Calculated properties

HSE06+D3 predicts that tetragonal CHN (pressure: 0.5 GPa) has a calculated minimum vertical band gap of 8.659 eV.

PET-OMat-S (machine-learned potential) gives VTiZrN3 (#156) (-1.5% (11-20) biaxial strain) a mean atomic volume of 10.0 Å^3/atom.